{"formula": "orthorhombic ordered Ta0.5Nb0.5(111) surface", "sg": "Cmmm, No. 65", "xc": "DFT-r2SCAN", "surface energy [J/m^2]": 2.38}
{"formula": "hexagonal BaSr2Y6O12(10-10) surface", "sg": "P-6, No. 174", "xc": "DFT-r2SCAN", "surface energy [J/m^2]": 1.02}
{"formula": "monoclinic Cu2ZnSiTeSe3(001) surface", "sg": "Cm, No. 8", "xc": "DFT-r2SCAN", "surface energy [J/m^2]": 0.37}
{"formula": "half-Heusler HfNiSn(210) surface", "case": "non-spin-polarized", "xc": "DFT-r2SCAN", "surface energy [J/m^2]": 2.20}
{"formula": "tetragonal ErMn2Si2(105) surface", "sg": "I4/mmm, No. 139", "xc": "DFT-r2SCAN", "surface energy [J/m^2]": 1.84}
{"formula": "tetragonal Ba3Ca4(110) surface", "sg": "I4/mmm, No. 139", "xc": "DFT-r2SCAN", "surface energy [J/m^2]": 0.41}
{"formula": "trigonal Ba3MgTaNbO9(01-11) surface", "sg": "P3m1, No. 156", "xc": "DFT-r2SCAN", "surface energy [J/m^2]": 1.16}
{"formula": "Nb3Al2N", "sg": "P4132", "case": "(211) surface", "xc": "DFT-r2SCAN", "surface energy [J/m^2]": 2.30}
{"formula": "monoclinic Sr4Pd5Zn3(10-1) surface", "sg": "Pm, No. 6", "xc": "DFT-r2SCAN", "surface energy [J/m^2]": 0.65}
{"formula": "rhombohedral Mg3Al2Se6(11-20) surface", "sg": "R3, No. 146", "xc": "r2SCAN+rVV10", "surface energy [J/m^2]": 0.54}
{"formula": "NaPbF3", "sg": "R3c", "case": "(12-32) surface", "xc": "DFT-r2SCAN", "surface energy [J/m^2]": 0.39}
{"formula": "tetragonal RbAlF4(001) surface", "sg": "P4/mbm, No. 127", "xc": "r2SCAN+rVV10", "remark": "may be polar", "surface energy [J/m^2]": 2.58}
{"formula": "monoclinic SnC2O4(10-1) surface", "sg": "C2/c, No. 15", "xc": "r2SCAN+rVV10", "surface energy [J/m^2]": 0.22}
{"formula": "hexagonal Ni3InGa2(20-21) surface", "sg": "P6/mmm, No. 191", "case": "non-spin-polarized", "xc": "DFT-PBEsol", "surface energy [J/m^2]": 1.61}
{"formula": "tetragonal Ba8Zr3Sb4O24(101) surface", "sg": "I4/mmm, No. 139", "xc": "DFT-r2SCAN", "surface energy [J/m^2]": 1.14}
{"formula": "Al2Ge2O7", "sg": "C2/c", "case": "(11-1) surface", "xc": "DFT-r2SCAN", "surface energy [J/m^2]": 1.18}
{"formula": "tetragonal CuGa2AsS2(001) surface", "sg": "I-4m2, No. 119", "xc": "DFT-r2SCAN", "surface energy [J/m^2]": 0.42}
{"formula": "cubic SrTiO3(110) surface", "xc": "r2SCAN+rVV10", "surface energy [J/m^2]": 1.46}
{"formula": "tetragonal AgCuHgGeTe4(112) surface", "sg": "I-4, No. 82", "xc": "r2SCAN+rVV10", "surface energy [J/m^2]": 0.46}
{"formula": "triclinic Hf3SnO8(1-11) surface", "sg": "P1, No. 1", "xc": "DFT-r2SCAN", "surface energy [J/m^2]": 1.48}
{"formula": "NaCd4P3", "sg": "R-3m", "case": "(0001) surface", "xc": "r2SCAN+rVV10", "surface energy [J/m^2]": 0.51}
{"formula": "MgGa2Te4", "sg": "I-4", "case": "(102) surface", "xc": "r2SCAN+rVV10", "surface energy [J/m^2]": 0.51}
{"formula": "monoclinic Sr5Hg2(111) surface", "sg": "C2/c, No. 15", "xc": "DFT-PBEsol", "surface energy [J/m^2]": 0.46}
{"formula": "monoclinic Sc5Ga3(001) surface", "sg": "C2/m, No. 12", "xc": "DFT-r2SCAN", "surface energy [J/m^2]": 1.31}